## Nb$_{2}$Fe$_{3}$Co [R$\bar{3}$m, #166], substitutional Ga impurity at the Co site, 1 of 4 replaced
DFT-HSE06 results
density of states within about 0.4 eV of the Fermi level: 0.607 states/eV per atom
spin polarisation near the Fermi level: 38.63 %
net spin moment of the cell: 38.06 μB
largest spin moment on one atom: 3.147 μB

## ScInAl$_{2}$N$_{4}$ [Pmm2, #25], neutral missing N atom (site 1 of 4), 32-atom supercell, elemental reference states
DFT-PBEsol results
formation energy: 3.13 eV